Calculated properties

| compound | space group | system | method | remark | result |
|---|---|---|---|---|---|
| bare, unpassivated (001) surface of the C54 polymorph of TiSi2 | - | surface Ti atom (bonded to 7 Si, and to N and Ta of the adsorbate; 0.1 Å above the adsorbate-free surface's top heavy atom) beside reacted Ta(NtBu)(NEt2)3 (split into C12H29N3Ta (on Si and Ti) and C4H10N (on Si and Ti)), coverage 0.64 per nm² | r2SCAN on r2SCAN+rVV10 geometries | the thin slab distorts; the surface is metastable, as it has a lower form; other products may be lower | initial-state Bader charge of Ti (no core hole) 1.29 e; final-state partial charge on Ti from Bader analysis, including the charge of the core hole 0.88 e |
| bare, unpassivated (100) TiN | - | surface Ti atom (bonded to 5 N, and to C of the adsorbate; 0.1 Å below the adsorbate-free surface's top heavy atom; one of 2 alike) beside intact adsorbed CoCp(CO)2, coverage 0.86 per nm² | r2SCAN on r2SCAN+rVV10 geometries | partly dissociated, with a bond stretched by over 18% | initial-state Bader charge of Ti (no core hole) 1.83 e; final-state partial charge on Ti from Bader analysis, including the charge of the core hole 1.45 e; full span of initial-state Ti 2p3/2 XPS shifts within the set of like atoms (highest − lowest) 0.31 eV |
| anatase titanium dioxide | I41/amd | H_i–V_O complex, charge +1, atom: Ti with 5 O at 1.84 to 1.98 Å and 1 H at 2.03 Å, 2.0 Å from the defect | r²SCAN | the H fills the vacancy | ground-state partial charge on titanium from Bader analysis 2.26 e; Ti Bader charge variation ΔQ with respect to the perfect lattice -0.07 e |